Simulation summary

Q: What does r2SCAN give for As on O's site in α-Al2O3 [R-3c] (neutral, 1 unpaired electron)?
A: The displacement of As from the lattice site is 0.20 Å.